Calculated properties

LAK on r2SCAN geometries predicts that an O atom (bonded to 2 Ga and 2 Zn; 2.83 Å from the defect) at an O vacancy (charge 0; the missing O was bonded to 1 In and 2 Ga; nearest metals Ga at 1.6 Å, Ga at 1.8 Å, In at 2.3 Å, Zn at 2.9 Å and Zn at 3.0 Å) in amorphous InGaZnO4 (remark: such values missed their lab check; a learned potential made the glass) has a quadrupole coupling C_Q of ¹⁷O of -3.17 MHz.

DFT-HSE06 gives a vacancy of Hf in HfZrO4 (Pc) (polar orthorhombic phase, Hf and Zr in alternate (001) planes, charge -1, spin 1/2, about C1 symmetry, nucleus: O with 1 O at 1.32 Å and 1 Zr at 2.42 Å, part of the defect and with the most spin) (remark: the state is in doubt) a principal ¹⁷O hyperfine value (smallest in size) of 49.5 MHz, a principal ¹⁷O hyperfine value (middle in size) of 52.3 MHz, a principal ¹⁷O hyperfine value (largest in size) of -264 MHz and a core-polarization part of the isotropic ¹⁷O hyperfine coupling of 87.7 MHz.

PBE0-D3(BJ)//ωB97X-D3(BJ) gives the gas-phase dissociative ionization e⁻ + TiF → Ti⁺ + F + 2 e⁻ (remark: not checked against measurements) a thermochemical threshold energy at 0 K of 12.47 eV.

optB86b-vdW predicts that a 3-layer stack of InSe in AbbA BccB AbbA stacking (registry given bottom first, anions in caps) (remark: not checked against measurements) has a mean electrostatic potential at layer 2's atoms minus layer 1's (from the bottom) of 6.7 mV and a mean electrostatic potential at layer 3's atoms minus layer 2's (from the bottom) of -6.7 mV.

DFT-r2SCAN gives gallium arsenide (F-43m, #216) (fully relaxed (111)[-1-12] shear deformation) a shortest Ga-As distance (among the unstrained crystal's neighbours, at the highest stress) of 2.4 Å and a longest Ga-As distance (among the unstrained crystal's neighbours, at the highest stress) of 2.60 Å.

ωB97M-V/SMD//B3LYP-D4 with no outer waters predicts that the aqueous conversion of [Hf(SO3)(OH)2(H2O)3] (pentagonal bipyramidal, singlet, ligand bound by 2 O) to [Hf(HSO3)(OH)3(H2O)2] (octahedral, singlet, ligand bound by 1 O, protonated at O) (balanced by liquid water; ligand, in any protonation state: sulfite) (remark: not checked against measurements) has a standard Gibbs energy change at 25 °C of 0.2 kJ/mol.

r2SCAN+rVV10 predicts that wurtzite AlN with Zn on 8.33% of the cation sites and Si on 8.33% of the cation sites ((0001) film at -2% biaxial strain, one quasi-random Al40Zn4Si4N48 cell) (remark: not checked against measurements) has a longitudinal sound speed along c at open circuit of 11.12 km/s.

r2SCAN+rVV10 gives Ir-for-Mo substitution in a freestanding 2H-phase MoS<sub>2</sub> monolayer (remark: such values missed their lab check) a transition level above valence band (0/-1) of 1.45 eV, a transition level below conduction band (0/-1) of 0.32 eV and a transition level relative to the vacuum level (0/-1) of -4.71 eV.

vdW-DF2 predicts that NbCl5 adsorbed on bare TiN(100) (coverage 0.86 per nm², intact) (remark: the same calculation in r2SCAN+rVV10 missed its lab check) has an adsorption energy (negative if bound) of -4.00 eV.

PBE0-D3(BJ) gives the gas-phase reaction SrCp2 + H2O → SrCp(OH) + CpH a magnitude of the transition state's imaginary frequency of 629 cm-1, a O-H distance in the transition state (breaking bond) of 1.442 Å, a Sr-C distance in the transition state (breaking bond) of 3.016 Å, a C-H distance in the transition state (forming bond) of 1.264 Å and a Sr-O distance in the transition state (forming bond) of 2.286 Å.

HSE06-D3(BJ)//r2SCAN+rVV10 with a CCSD(T) cluster correction gives the etch step (*Si)3Si• + SF6(g) → (*Si)3SiF + SF5(g) (the dangling bond taking F from SF6) on Si(111) whose top-layer Si atoms each carry one F (1.15 nm² surface cell) (remark: not checked against measurements) an adsorption energy before reaction (negative if bound) of -0.17 eV, a reaction energy (from the separated reactants to the separated products) of -1.14 eV, a reaction energy (from the separated reactants to the adsorbed products, before desorption) of -1.29 eV and a desorption energy of the gaseous product of 0.15 eV.

HSE06 on r2SCAN+rVV10 geometries gives B-doped layered hexagonal Al<sub>0.75</sub>Sc<sub>0.25</sub>N (8.33% of cation sites, layers held flat) (-2% biaxial strain relative to the wurtzite phase's (0001) plane, one Al<sub>32</sub>Sc<sub>12</sub>B<sub>4</sub>N<sub>48</sub> SQS cell) (remark: not checked against measurements) an energy relative to the wurtzite film of 291.1 meV per formula unit.

LDA on r2SCAN+rVV10 geometries predicts that a free-standing (111) film of 3 cation layers cut from polar orthorhombic (Pca21) ZrO2 (polar axis c, with 4 × (O replaced by 2 F) on each face per 46 Å² cell) (remark: not checked against measurements; it may have no barrier to the lower form; only metastable) has a vacuum level at the polarization's positive face minus that at its negative face of -0.47 eV.

r2SCAN-D4//ωB97X-D3(BJ) gives gas-phase SiH<sub>4</sub> activation by Pt(CH<sub>3</sub>)<sub>2</sub>(CO)<sub>2</sub> through oxidative addition to yield PtH(SiH<sub>3</sub>)(CH<sub>3</sub>)<sub>2</sub>(CO)<sub>2</sub> (remark: the same calculation in ωB97M-V missed its lab check on transition metals' reaction enthalpies) a reaction enthalpy at 298 K of 26.7 kJ/mol.

rev-vdW-DF2//r2SCAN+rVV10 predicts that the reaction RuCp2 → C10H9Ru* + H* (by C-H scission; RuCp2 = bis(cyclopentadienyl)ruthenium) at a full inhibitor layer of aniline (bound by aniline → C6H6N* + ½ H2; 5.4 per nm²) on bare copper(111) (1.48 nm² supercell) (remark: not checked against measurements; a surface atom is drawn up, over an unknown barrier; from a constrained structure, not a true saddle) has a transition-state energy (relative to the separated reactants) of 2.84 eV, an activation barrier (from the adsorbed state) of 3.24 eV and a shift of the transition-state energy by the inhibitor (inhibited less uninhibited surface, each at its best site) of 2.38 eV.

DLPNO-CCSD(T)/CBS//B3LYP-D4 plus ωB97M-V/SMD solvation predicts that the aqueous reaction HCl + Ge(OH)4 → H2O + GeCl(OH)3 (undissociated molecules at 1 mol/L in pure water, no explicit solvent) (remark: checked against only a few measurements) has a Gibbs energy of reaction at 25 °C of -25.0 kJ/mol.